Within r2SCAN on r2SCAN+rVV10 geometries, an In atom (in C6H15InN; bonded to 2 C and N, and to O of the surface) of reacted (3-dimethylaminopropyl)dimethylindium (split into C6H15InN (on O) and CH3 (on In)) on bare a-InGaZnO4 (θ = 0.86 nm⁻²) (remark: one small patch, and a learned potential made the glass; other products may be lower) is found to have a ground-state Bader charge of In of 1.35 e, a q_Bader(In) with the core hole (hole charge included) of 1.72 e and a Bader electrons gained by the adsorbate upon core-hole creation (overestimates the charge transfer) of 0.15.